formula  space group  case  theory  result
NaCu7Ti2Se8  #115  temperature: 300, bands: hse06, carriers: electrons, doping: 19  AMSET without the carriers' screening of phonons (r2SCAN's bands fitted to HSE06's, with spin-orbit coupling)  n-type Seebeck coefficient S (10¹⁹ cm⁻³, 300 K, AMSET) -507 uV/K; maximum n-type power factor at 300 K (AMSET) 14.5 μW/(cm K²); peak n-type thermoelectric power factor S²σ at 300 K along the most favorable axis, from AMSET 16.1 μW/(cm K²); n-type power factor anisotropy at 300 K (AMSET, best-axis peak over worst-axis value at the same doping) 1.2; maximum n-type thermoelectric figure of merit at 300 K for an assumed κL 0.35
Zr3Nb13  #221  -  r²SCAN  formation energy from the elements 0.07 eV atom⁻¹